[r2SCAN] Ba₂N(10-11) [R-3m], 6.7 Å film: surface energy = 0.28 J/m2
[PBEsol] Ta2NbSi2 [P4/mbm], (100) surface, 13.4 Å film: surface energy = 2.69 J/m2
[PET-OMAD-S (machine-learned potential)] CdSiN₂(110) [I-42d], 13.5 Å film: surface energy = 1.90 J/m2
[HSE06] FrAsH(010) [C2/m], 11.5 Å film (remark: doubtful: it includes the strain energy of another functional's geometry): surface energy = 0.30 J/m2
[r2SCAN] MnPdGa₂(110) [P4/mmm], 7.9 Å film (remark: doubtful: it includes the strain energy of another functional's geometry): surface energy = 1.10 J/m2
[HSE06] Sc4FeAl3 [P4/mmm], (110) surface, 11.3 Å film (remark: doubtful: it includes the strain energy of another functional's geometry): surface energy = 1.74 J/m2
[vdW-DF-cx] Na6CdGe2 [C2/m], (010) surface, 10.4 Å film (remark: doubtful: it includes the strain energy of another functional's geometry): surface energy = 0.54 J/m2
[PBEsol] Zr₄Zn₃Al(110) [P4/mmm], 8.6 Å film: surface energy = 1.75 J/m2
[LDA] GaAlBi2 [R3m], (11-20) surface, 9.0 Å film (remark: doubtful: it includes the strain energy of another functional's geometry): surface energy = 0.53 J/m2
[LDA] ScTi₄Ir₅(110) [P4/mmm], 8.3 Å film (remark: doubtful: it includes the strain energy of another functional's geometry): surface energy = 2.80 J/m2
[SevenNet-0 (machine-learned potential)] Hf₃ZrN₃(11-20) [R3m], 8.0 Å film: surface energy = 1.61 J/m2
[PBEsol] Pd₃Cu(0001) [P6₃/mmc], 11.1 Å film: surface energy = 1.59 J/m2